Calculations on the isolated neutral Ge–Rh diatomic system (for the lowest-energy unrestricted determinant found) with scalar-relativistic LDA (remark: unlike r2SCAN's) yield a N↑ − N↓ at 0.5 Å separation of 1, a N↑ − N↓ at 0.9 Å separation of 1 and a N↑ − N↓ at 1 Å separation of 1.
Calculations on the isolated neutral H–Ta diatomic system (for the lowest-energy unrestricted determinant found) with scalar-relativistic r2SCAN yield a N↑ − N↓ at 0.07 Å separation of 6, a N↑ − N↓ at 0.1 Å separation of 6, a N↑ − N↓ at 0.125 Å separation of 6, a N↑ − N↓ at 0.15 Å separation of 6, a N↑ − N↓ at 0.2 Å separation of 6 and a N↑ − N↓ at 0.25 Å separation of 6.